Simulation summary

Task: estimate the r2SCAN result for the Al3 Ta1 Zr4(112) surface (I4/mcm).
Answer: surface energy γ 2.06 J/m²

Task: estimate the r2SCAN result for the Ca3 Nb1 O6(10-10) surface (R-3).
Answer: surface energy γ 0.53 J/m²

Task: estimate the r2SCAN result for the half-Heusler ScPtSb(110) surface (F-43m).
Answer: surface energy γ 1.35 J/m²

Task: estimate the r2SCAN result for the double perovskite Ba2CaMoO6(111) surface.
Answer: surface energy γ 1.14 J/m²

Task: estimate the r2SCAN result for the B1 P1 Si2(121) surface (I212121).
Answer: surface energy γ 1.59 J/m²

Q: What does r2SCAN+rVV10 give for the Se4 Sn3(0001) surface (R-3m)?
A: The surface energy γ is 0.17 J/m².

Q: What does r2SCAN give for the δ-FeAl3Si2(001) surface (Pbcn) (non-spin-polarized)?
A: The surface energy γ is 1.43 J/m².

Q: What does r2SCAN give for the Sc2 Zr1(100) surface (C2/m)?
A: The surface energy γ is 1.22 J/m².

Task: estimate the r2SCAN result for the N4 O3 Si3 Y2(001) surface (P-421m).
Answer: surface energy γ 1.88 J/m²

Q: What does r2SCAN give for the Bi1 Li3 O4(010) surface (P2/c)?
A: The surface energy γ is 0.89 J/m².

Task: estimate the r2SCAN result for the Ga3 Sb3 Ti10(115) surface (Fmm2).
Answer: surface energy γ 1.70 J/m²

Task: estimate the r2SCAN result for the Cu1 O4 Ru1(001) surface (Pnc2).
Answer: surface energy γ 0.87 J/m²

Task: estimate the r2SCAN result for the (001) surface of Ca7Ge3N2 (I4/mmm).
Answer: surface energy γ 0.39 J/m²

Task: estimate the r2SCAN+rVV10 result for the (10-13) surface of Ge3Te2S (P-3m1) (remark: perhaps lowered by a distortion).
Answer: surface energy γ 0.30 J/m²

Q: What does r2SCAN give for the L12 TaIr3(110) surface?
A: The surface energy γ is 3.43 J/m².

Task: estimate the PBEsol result for the As3 Ti4(611) surface (I-43d).
Answer: surface energy γ 1.54 J/m²

Task: estimate the r2SCAN result for the (10-10) surface of TaCu2 (P6/mmm).
Answer: surface energy γ 2.58 J/m²

Task: estimate the r2SCAN result for the Au2 Cu1 La2(11-3) surface (C2/m).
Answer: surface energy γ 0.87 J/m²

Q: What does r2SCAN+D4 give for the C2 F6 Te2(10-1) surface (P21/c)?
A: The surface energy γ is 0.09 J/m².

Task: estimate the r2SCAN result for the (120) surface of CaFe4B4 (P42/n).
Answer: surface energy γ 2.13 J/m²

Q: What does r2SCAN give for the Fe8 Pt1(107) surface (I4/mmm)?
A: The surface energy γ is 2.37 J/m².

Q: What does r2SCAN+rVV10 give for the Cl2 I2 Pb1(100) surface (C2/c)?
A: The surface energy γ is 0.11 J/m².

Task: estimate the r2SCAN+rVV10 result for the Cr2 Mg1 S4(100) surface (Fd-3m) (remark: may be polar).
Answer: surface energy γ 1.06 J/m²

Task: estimate the r2SCAN result for the Hf3 O1 Zn1(010) surface (Cmcm).
Answer: surface energy γ 1.59 J/m²